Ba₃Ti₂S₇ (space group I4/mmm), Te_S (site 3 of 3), 1 of 14 replaced | DFT-PBEsol | electronic DOS in a window of about ±0.4 eV centered on the Fermi energy 0.205 states/eV per atom
PtNiSi (space group P4/nmm), (100)-oriented surface, 12.4 Å thick film | r²SCAN-L | electronic DOS in a window of about ±0.2 eV centered on the Fermi energy 0.327 states/eV per atom
EuCdSn (space group P6₃mc), (10-10)-oriented surface, 16.9 Å thick film | DFT-PBEsol | spin polarisation near the Fermi level 88.76 % | largest local spin magnetic moment μ_spin 6.923 μ_B
Ni3In (space group P63/mmc), Ag substituting for Ni, 5.56% Ag | DFT-r2SCAN | unit cell dimension a 5.331 Å | c 4.220 Å | average nearest-neighbor distance at the 12-coordinate dopant site 2.681 Å | lattice volume change on a per-atom basis 2.232 %
BiGaSnTe (space group R3m), neutral Va_Bi, 28-atom supercell | rMS-RPBEl | electronic DOS in a window of about ±0.4 eV centered on the Fermi energy 0.194 states/eV per atom
dicobalt nitride (space group Pnnm), (100)-oriented surface, 6.3 Å thick film | DFT-HSE06 | work function 4.6 eV
BaPd₄Bi₂ (space group P4₂/mnm), In_Bi, 1 of 8 replaced | DFT-r2SCAN | energy of substitution -0.2 eV
Mg₃HfCo₈ (space group P3m1), neutral Mg_Co (site 3 of 4), 36-site supercell, all Δμ = 0 relative to the elemental phases | r²SCAN+rVV10 (remark: doubtful: it includes the strain energy of another functional's geometry) | E_form 1.0 eV
PtTeCl₂ (space group P-1) | r²SCAN+rVV10 | unit cell dimension a 3.970 Å | b-axis lattice constant 6.761 Å | c 7.713 Å | D_calc 6.667 g/cc | average nearest-neighbor distance 2.464 Å | average bond length from Te to its 4 closest atoms 2.621 Å
Mg3ZnPt6Si2 (space group R3m) | PET-OMAD-S (machine-learned potential) | volume 16 Å3/atom
chalcopyrite CdSiSb₂ | DFT-PBEsol (remark: without LO-TO splitting) | ω_max(Γ) 330 cm-1
TiMoCoAl (space group F-43m), W_Mo, 1 of 8 replaced | optB86b-vdW (remark: doubtful: it includes the strain energy of another functional's geometry) | energy of substitution 0.2 eV
La₂ScAg (space group P4mm), (110)-oriented surface, 10.0 Å thick film | DFT-HSE06 | electronic DOS in a window of about ±0.2 eV centered on the Fermi energy 0.953 states/eV per atom
YScGa (space group P4/nmm), (100) surface, 12.7 Å film | HSEsol | electronic DOS in a window of about ±0.2 eV centered on the Fermi energy 0.862 states/eV per atom
In₃Se₄ (space group R-3m), Sr_In (3-fold site), 1 of 12 replaced | HSE06+D3(BJ) (remark: doubtful) | electronic DOS in a window of about ±0.4 eV centered on the Fermi energy 0.153 states/eV per atom
La₃GeN (space group P4/mbm) | rev-vdW-DF2 | electronic DOS in a window of about ±0.2 eV centered on the Fermi energy 0.860 states/eV per atom
Zr₂CrN₃ (space group Immm), (010)-oriented surface, 9.0 Å thick film | DFT-HSE06 (remark: doubtful) | work function 2.1 eV
CaYSeS (space group R3m), neutral Yᵢ, 28-site supercell, all Δμ = 0 relative to the elemental phases | vdW-DF2 (remark: doubtful: it includes the strain energy of another functional's geometry) | E_form 6.4 eV
NpO2F2 (space group R-3m), sheet, 2 layers | rVV10 | average nearest-neighbor distance 2.043 Å | thickness d from the bottommost to the topmost atom 8.565 Å | average layer-to-layer distance 5.015 Å
TaW₃Mo₈ (space group Immm), (001)-oriented surface, 14.2 Å thick film | WC | work function 3.6 eV
IrSn (space group P-3m1) | r²SCAN+rVV10 | electronic DOS in a window of about ±0.4 eV centered on the Fermi energy 0.387 states/eV per atom
GaAl₂As₃ (space group Pm), neutral Va_As (site 1 of 6), 24-atom supercell | DD-RSH-CAM | calculated ε(lowest unoccupied) − ε(highest occupied) 0.000 eV
Mg₁₂AuIn₃ (space group P4/mmm), neutral Au_Mg (site 2 of 5), 32-atom supercell | DFT-HSE06 (remark: doubtful) | electronic DOS in a window of about ±0.4 eV centered on the Fermi energy 0.375 states/eV per atom
Ti₅Co₆Ni (space group C2/m), neutral Va_Co (next to 5 Co, 2 Ni and 6 Ti), 24-atom supercell | DFT-r2SCAN | average displacement of first-nearest-neighbor atoms away from the defect site -0.036 Å | largest displacement of a host atom 0.316 Å